{"compound": "Ga13Cs6Ge13As8", "space_group": "#216", "system": "element: As", "method": "DFT (r2SCAN)", "mean screening shift of As 3d5/2 [eV]": 0.03}